HSE06 (partly with r2SCAN force constants) + T-matrix and Boltzmann transport gives H on the Sb site (H_Sb) in zincblende AlSb (charge -2, H relaxed off the site, like an interstitial beside a vacancy, no free-carrier scattering) (remark: the same calculation in r2SCAN missed its lab check on dopants that give free carriers; the defect's scattering is probably a little low; from a small supercell, whose images affect the defect strongly; rough, as an atom is too loosely held to be harmonic) a defect density required to reduce the lattice thermal conductivity by 10% at room temperature of 4.7e+17 per cm³ and a defect density required to reduce the lattice thermal conductivity by 50% at room temperature of 7.2e+18 per cm³.
rev-vdW-DF2 on r2SCAN+rVV10 geometries gives one triplet O2 molecule in amorphous Al₂SiO₅ network (at one cell's bottleneck, in a ring of 4 Al, 2 Si and 6 O atoms, centred 1.46 Å from the nearest atom of the undisturbed glass, closest contact O to O 2.38 Å) (remark: not checked against measurements; a learned potential made the glass; the search can miss sites where the gas takes an electron or reacts) a gas permeation barrier, taken as the maximum insertion energy along the easiest path through the glass with respect to the free gas of 2.40 eV and an Ea for diffusion (highest transition state on the easiest route through the glass vs. the most stable site) of 2.36 eV.
RPBE//rev-vdW-DF2 gives the reaction Ni(PF3)4(g) + Al(CH3)3(g) → NiAl(s) + 4 PF3(g) + 3/2 C2H6(g) (remark: this method missed its lab check, putting depositions too far uphill) a ΔEel for the reaction of -0.69 eV, a reaction free energy ΔG(T = 200 °C, pi = 1 bar for each gas) of -3.03 eV, a reaction free energy ΔG(T = 300 °C, pi = 1 bar for each gas) of -3.48 eV and a reaction free energy ΔG(T = 400 °C, pi = 1 bar for each gas) of -3.92 eV.
LAK on r2SCAN geometries gives an In atom (bonded to 5 O; to 6 O without the defect; 2.59 Å from the defect) at an O vacancy holding one H (charge +1; as H on metal; the missing O was bonded to 2 In, 1 Ga and 1 Zn; nearest metals Ga at 1.8 Å, In at 2.2 Å, In at 2.6 Å, Zn at 3.6 Å and Zn at 3.7 Å) in amorphous InGaZnO4 of low density (5.53 g/cm³) (remark: such values missed their lab check, which had only other elements; a learned potential made the glass; includes a lasting rearrangement of the glass) an indium-115 quadrupolar coupling C_Q of -207 MHz.
r2SCAN+rVV10 predicts that Al-substituted HfO₂ in the monoclinic P21/c structure (6.25% of cation sites, filled layer by layer in adjacent planes normal to the polar phase's c axis) with charge-balancing vacancies on 1.56% of the O sublattice (stress-free, Hf30Al2O63 cell) (remark: not checked against measurements) has a mean electronic dielectric constant of 4.47.
r2SCAN+rVV10 gives RuO₄/RuAl(110), clean surface (coverage 1.00 per nm², intact) (remark: partly dissociated, with a bond stretched by over 18%; at best metastable, as a reacted form is lower in r2SCAN+rVV10) an energy cost of deforming the surface to its adsorbed geometry of 0.74 eV, an E_def(adsorbate) of 10.74 eV, a ΔE_int of the deformed adsorbate and slab of -17.85 eV, a ΔEc,nl on adsorption (nonlocal dispersion term) of -0.58 eV, a zero-point energy change upon adsorption (ΔZPE) of -0.04 eV and a highest harmonic wavenumber of the adsorbate of 514 1/cm.
r2SCAN+rVV10//rev-vdW-DF2 gives the dissociation of adsorbed MoOCl₄ into adsorbed MoCl₄ and O on NH-precovered Mo(110) (5.3 NH per nm²) (1.12 nm² cell) (remark: the same calculation in rev-vdW-DF2 missed its lab check on clean surfaces' barriers; the layer rearranges into a higher form than its reference, and a lower one may exist) a transition-state energy relative to the gas-phase reactant of -6.27 eV and a change in apparent activation energy relative to the clean surface, both measured from the gas phase of 0.34 eV.
PBE0-D3(BJ)//ωB97X-D3(BJ) predicts that the gas-phase dissociative electron attachment e⁻ + ScCl3(NHMe2) → ScCl2(NHMe2)⁻ + Cl (remark: not checked against measurements; a ground state's spin is unsure) has a minimum energy thermochemically required for the reaction at 0 K of 4.99 eV.